cubic lanthana in Ia-3, point defect Cu_i
functional: hybrid DFT (HSE06)
shortest Cu–O bond length, q = +3: 1.87 Å
shortest Cu–O bond length, q = +2: 1.85 Å
shortest Cu–O bond length, q = +1: 1.95 Å
shortest Cu–O bond length, q = -1: 2.69 Å